r2SCAN+rVV10 predicts that P4/mcc TaTe4(110) on P6/mmm YB2(11-20) has a work of separation W_sep of 1.40 J m-2, a shortest distance across the interface of 2.28 angstrom and a Φ(film) − Φ(substrate) of 0.85 eV.
r2SCAN+rVV10 gives Pnma LaYO3(110) grown on I-42d ZnSiAs2(100) a work of separation W_sep of 1.46 J m-2, a shortest distance across the interface of 1.65 angstrom and an interface dipole Δ of -2.29 eV.
r2SCAN+rVV10 predicts that CuZn(110) on top of K2NiF4-structured Sr2TiO4(001) (remark: this method failed a lab check: a work of adhesion's change between two substrates) has a work of separation W_sep of 0.89 J m-2, an adhesion energy Wad (capped at twice the metal's surface energy) of 0.89 J m-2 and a wetting angle of 117 degrees.
r2SCAN+rVV10 gives P3121 GaPO4(0001) grown on R-3c AlF3(0001) a work of separation W_sep of 2.60 J m-2, a shortest distance across the interface of 1.76 angstrom and an interface dipole Δ of -0.25 eV.
r2SCAN+rVV10 gives R-3 YI3(0001) grown on P21/c XeF4(100) a work of separation W_sep of 0.12 J m-2, a shortest distance across the interface of 3.05 angstrom and an interface dipole Δ of -0.15 eV.
r2SCAN+rVV10 gives P-4m2 Ga2AsP(112) [zincblende (110)] grown on F-43m GaN(110) a work of separation W_sep of 1.61 J m-2, a shortest distance across the interface of 1.93 angstrom and an interface dipole Δ of 0.19 eV.
r2SCAN+rVV10 predicts that Fd-3m Bi2Sn2O7(110) on Fm-3m PbS(110) has a work of separation W_sep of 0.35 J m-2, a shortest distance across the interface of 2.39 angstrom and an interface dipole Δ of -0.94 eV.
r2SCAN+rVV10 predicts that Fm-3m LaS(100) grown on Fd-3m TiW(100) [bcc (100)] has a work of separation W_sep of 1.73 J m-2, a shortest distance across the interface of 2.50 angstrom and a Φ(film) − Φ(substrate) of -1.75 eV.